{"compound": "SiH3SiHSiH3 adsorbed on Co/Si-terminated CoSi(100) precovered with 0.6 iPr-dad per nm²", "system": "1.56 nm² cell, iPr-dad: 1,4-diisopropyl-1,4-diazabutadiene", "method": "optB88-vdW//rev-vdW-DF2", "remark": "the same calculation in rev-vdW-DF2 missed its lab check on clean surfaces; the clean surface's cell may differ in width", "change in adsorption energy from the clean surface (positive if weaker) [eV]": -0.13}
{"compound": "transition state of the gas-phase protolysis YCp3 + HCl → YCp2Cl + CpH", "system": "on the S = 0 spin surface", "method": "ωB97X-D3(BJ)", "H-C distance (forming bond) [Å]": 1.52, "H-C Mayer bond order (forming bond)": 0.29}
{"compound": "amorphous InGaZnO4 (cooled at 3 K/ps)", "system": "O atom (neighbours Ga at 1.85 Å (which has 4 O), In at 2.06 Å (5 O), In at 2.26 Å (5 O); 3.21 Å from the defect) at an O vacancy (charge 0; the missing O was bonded to 3 In and 1 Zn; nearest metals Zn at 1.7 Å, In at 1.8 Å, In at 2.6 Å, In at 3.1 Å and In at 3.3 Å), 1 eV broadening, energy scale calibrated to ZnO's measured peak", "method": "LAK with a full core hole on r²SCAN geometries", "remark": "such values missed their lab check; a learned potential made the glass", "onset of the O K-edge absorption (where the cross-section reaches 0.25 Mb) [eV]": 531.13, "centroid of the O K-edge absorption (over 528 to 548 eV) [eV]": 538.23, "peak energy of the O K-edge absorption (1st of 2 peaks) [eV]": 533.6, "peak energy of the O K-edge absorption (2nd of 2 peaks) [eV]": 536.8}
{"compound": "periodic anatase TiO2/GeO2 (001) heterostructure", "system": "alternating 2 and 1 cation layers, stress-free, space group C2/c, axes of the ideal anatase cell with a ≤ b", "method": "DFT (PBEsol)", "remark": "not checked against measurements", "lattice constant a [Å]": 3.712, "lattice constant b [Å]": 3.712, "lattice constant c [Å]": 9.688, "volume per formula unit [Å³]": 33.37, "largest deviation of a cell angle from 90° [degrees]": 0.8}